First-principles data

RbI2 (I4/mmm, tetragonal) by r2SCAN+rVV10 => electron DOS effective mass 1.3 m₀, effective density of states for electrons at T = 300 K 3.9e+19 per cm³, ΔE to next CB 2.08 eV, hole effective mass m_h* 0.83 m₀, effective hole mass for density of states calculations 4.8 m₀, valence band effective density of states N_v at 300 K 2.7e+20 per cm³
Sc4P3S (Cmmm, orthorhombic) by DFT-r2SCAN => resistivity × MFP, worst axis 22.2 ×10⁻¹⁶ Ω m²
NiGe3P4 (I-42m, tetragonal) by DFT-r2SCAN => small-sphere absorption in water over the 400–700 nm range 9.9 μm²/μm³, small-sphere absorption in water over the 700–1350 nm range 2.3 μm²/μm³
C7H8ClN3O4S2 (P21) by DFT-HSE06 => theoretical direct gap E_g^dir 4.29 eV, theoretical SOC-corrected band gap 4.27 eV
RbKLiI3 (C2/m, monoclinic) by r2SCAN+rVV10 => magnitude of C_Q(K) 0.344 MHz, K NQR frequency ν_NQR (highest line) 0.197 MHz, electric field gradient V_zz at Li 0.20 ×10²¹ V/m², lithium electric field gradient (EFG) asymmetry parameter 0.04, magnitude of C_Q(Li) 0.196 MHz, Li NQR frequency ν_NQR (highest line) 0.098 MHz
CsSnI3 (Pnma) by r2SCAN+rVV10 => mean Cs Bader volume 41.5 Å³, mean Sn Bader volume 24.5 Å³, mean I Bader volume 52.9 Å³
Y2Rh3CuSi4 (P-4m2, tetragonal) by DFT-HSE06 => theoretical energy band gap 0.00 eV
C4H7CuNO5 (P21/c) by r2SCAN+rVV10 shifted to the HSE06 gap => refractive index (589 nm, 15° from c) 1.58, index of refraction along b at a wavelength of 589 nm 1.61, real part of the refractive index at 589 nm with the electric field 25° off the a axis 1.64
BiInTe (Pnma, orthorhombic) by r2SCAN+rVV10 => elastic tensor component C11 53.3 GPa, elastic tensor component C12 18.9 GPa, elastic tensor component C13 19.7 GPa, elastic tensor component C22 61.3 GPa, elastic tensor component C23 21.5 GPa, elastic tensor component C33 21.6 GPa
Bi2GeO5 (C2/c, monoclinic) by DFT-r2SCAN => theoretical direct gap E_g^dir 3.13 eV, theoretical SOC-corrected band gap 2.71 eV; vs measured: Bi2GeO5 (orthorhombic, Cmc21): optical gap 3.35 eV (powder, nanostructure, from absorption edge near 370 nm, nanosheet microflowers, UV-vis diffuse reflectance)
Sr2ScPt3As4 (P-4m2, tetragonal) by DFT-r2SCAN => As 4p electron count per atom (filled states) 3.9, centre of gravity of the occupied As 4p states with respect to the Fermi energy -3.82 eV
Rb2MgTiS4 (I-4, tetragonal) by r2SCAN+rVV10 shifted to the HSE06 gap => photon energy hν at the 1 per micron onset of direct absorption 3.48 eV, theoretical absorption onset relative to the band gap 0.01 eV, photon energy hν at the 10 per micron onset of direct absorption 3.63 eV, linear absorption coefficient (direct transitions, 589 nm) 0.00 per μm, limiting efficiency of a 0.5-micrometre-thick solar cell based on the direct absorption spectrum 1.3 %